Simulation summary

rutile magnesium fluoride, Y incorporated on the Mg sublattice | DD-RSH-CAM | shortest Y–F separation, defect charge +1: 2.13 Å | Δr(Y) from the lattice site, q = +1: 0.01 Å | shortest Y–F separation, defect charge 0: 2.16 Å | Δr(Y) from the lattice site, q = 0: 0.00 Å | shortest Y–F separation, defect charge -1: 2.15 Å | Δr(Y) from the lattice site, q = -1: 0.38 Å